First-principles data

compound & system & theory & remark & fraction of the bulk polar displacement present at the slab centre, along the bulk polar direction [%] & abs. IP polar displacement, cations vs. anions, film center [Å] & out-of-plane polar displacement of cations relative to anions at the film centre (magnitude) [Å] \\
\hline
polar o-HfO2 (100) (bulk Pmn2_1, free-standing slab, 8 cation layers) & indexed in a 3.4 × 5.1 × 3.8 Å basis, double-sided H2O adsorption, 3 per side per 39 Å² cell & r²SCAN+rVV10 & not checked against measurements & 96 & 0.301 & 0.000 \\